| crystal | symmetry | case | theory | remark | result |
|---|---|---|---|---|---|
| (0 0 1) Rb2TcBr2I4 surface | #12 | 12.6 Å film | HISS | - | theoretical band gap Eg 0.00 eV |
| Ag7Cu2 | C2/m | neutral Cu-on-Ag antisite (site 2 of 4), 36-atom cell, Cu-rich | DFT (PBEsol) | - | ΔEf 0.42 eV |
| V3RuRh4 | #38 | Ti(V) center (site 1 of 3), 1 in 12 | r2SCAN+rVV10 | doubtful: the cells may be in different spin or electronic states, so their differences needn't come from the stated change | mean density of states in a window of roughly ±0.4 eV centred on EF 0.817 states/eV per atom; net μ_spin per cell 8.884 μB |
| La3Rh2In3 | P-62m | (10-10) surface, 6.6 Å film | r2SCAN meta-GGA | - | electron work function 3.10 eV |